H interstitial in an amorphous In-Zn mixed oxide (In:Zn = 1:1 by moles of metal), structure 4, 162 atoms per cell by HSE06 (relaxed in HSE06) + transition-state theory with r2SCAN prefactors (remark: a learned potential made the glass; the activation energy is too high, to judge by measurements; corrected for the glass's own relaxation) → log10 of the diffusion prefactor in cm²/s (charge +1, 100 to 400 °C) -2.1
wurtzite AlN in P63mc, no. 186, nearest-neighbor O_N–Ge_Al pair, charge +1, spin 1/2, about Cs symmetry, nucleus: Al with 4 N at 1.87 to 1.90 Å, 3.09 Å from the atom with the most spin, mean of 2 alike by hybrid DFT (HSE06) (remark: this charge is never the stable one; the isotropic part lacks core polarization) → ²⁷Al principal hyperfine constant A_ii (smallest in magnitude) 19.4 MHz, intermediate-magnitude principal value of the ²⁷Al hyperfine tensor 19.6 MHz, largest-magnitude principal value of the ²⁷Al hyperfine tensor 24.2 MHz
the aqueous cleavage of the Mo-O bond of MoO2(OH)-OMoO2OH (a cluster model of MoO3) by HF2⁻, 6 further explicit waters, etchant at 1 mol/L, an alternative to the lowest path found, a path on which the metal first binds the new group by r2SCAN-D4/SMD//B3LYP-D4 (remark: this method missed its lab check; the metal has fewer neighbors than in many solids, so may react far more easily than its film; the metal may hold too few waters; ωB97M-V's barriers on metals are below measured ones; forms with a further bridge, which can be much lower, were left out) → free energy of activation ΔG_act (25 °C, max. rise from reactants or any prior minimum) 38.5 kJ/mol
unmodified aluminum (111), ordered monolayer of the amine C18H39N (R-NH2 → RNH2*, R = octadecyl), 2-molecule cell, 4.15 molecules/nm² by r2SCAN+rVV10 on rev-vdW-DF2 geometries (remark: not checked against measurements; a thicker slab binds a little more weakly) → per-molecule reaction energy ΔE_r (from the uncoated surface and gaseous reactant, ΔE_r < 0 favorable) -2.12 eV
baddeleyite (ZrO2), Pd_Zr, spin-polarized, total moment 1 μB at charge state -1 and 0 μB at charge state -2, not the lowest-energy structure but a metastable one at charge state -2 by HISS (remark: a lower electronic state was found; such values missed their lab check) → energy released on relaxing charge state -1 from the equilibrium geometry of charge state -2 to its own 1.13 eV, S (q = -1, from the q = -2 geometry) 23, effective phonon energy at charge -1, -1/-2 configuration coordinate 42 meV, energy released on relaxing charge state -2 from the equilibrium geometry of charge state -1 to its own 1.17 eV, S (q = -2, from the q = -1 geometry) 26, effective phonon energy at charge -2, -1/-2 configuration coordinate 39 meV
HfO2 in Pca21, Y on Hf's site, charge +1, spin 1, about C1 symmetry, nucleus: Y with 7 O at 2.14 to 2.41 Å, part of the defect, 4.63 Å from the atom with the most spin by hybrid DFT (HSE06) (remark: a lower, rearranged state exists; the defect's images may have set the spin's place; the electron may be partly the host's own) → spin-up minus spin-down electron count in the atom's Voronoi cell 0.003 electrons, p-orbital spin population in the atom's PAW sphere 0.007 electrons, f-projected spin magnetization within the atom's PAW sphere 0.002 electrons
Ga-Zn-O in the amorphous phase (Ga:Zn at. ratio 2:1), O atom (neighbours Ga at 1.89 Å (which has 4 O), Zn at 1.91 Å (3 O), Ga at 2.03 Å (3 O); 2.69 Å from the defect) at an O vacancy (charge 0; the missing O was bonded to 2 Ga and 1 Zn; nearest metals Ga at 1.5 Å, Ga at 1.7 Å, Zn at 2.6 Å, Zn at 3.2 Å and Ga at 3.6 Å) by HSE06 ΔSCF on r2SCAN geometries (remark: not checked against measurements; a learned potential made the glass) → core-electron binding energy shift ΔCEBE of O 1s from the O mean in the defect-free film 0.27 eV
the reactant complex of the gas-phase abstraction GaF3 + GeH3 → GaF2 + GeH3F, doublet by ωB97M-V//ωB97X-D3(BJ) (remark: not checked against measurements) → H_rel (298 K, separated reactants as zero) -41.0 kJ/mol